CsAuCdSe2 (Cmme), biaxially strained by -0.75% in the (001) plane; PBEsol; elastic strain energy 0.261 meV atom⁻¹; average in-plane stress (σxx + σyy)/2 (tensile > 0) -0.188 GPa
Cs2BaCd2Se4 (C2/m), +3.6% [100] uniaxial strain; PBEsol; elastic strain energy 5.239 meV atom⁻¹; applied uniaxial stress (σ > 0 for tension) 1.320 GPa
Cd2HgZnSe4 (Cm), +1.6% biaxial strain in the (001) plane, other dimensions held; PET-OMat-S (machine-learned potential); elastic strain energy 4.452 meV atom⁻¹; average in-plane stress (σxx + σyy)/2 (tensile > 0) 1.517 GPa
AgGaCl3Br (P1), +1% [100] uniaxial strain; r²SCAN; elastic strain energy 0.046 meV atom⁻¹; applied uniaxial stress (σ > 0 for tension) 0.040 GPa